Computed values

r²SCAN run on NiSi (Pnma), fluorine substituting for silicon at an off-centre position, MnP prototype, 96 atoms in the defect-free supercell finished: middle principal value of the elastic dipole tensor = -0.1 eV, highest principal value of the elastic dipole tensor = 6.9 eV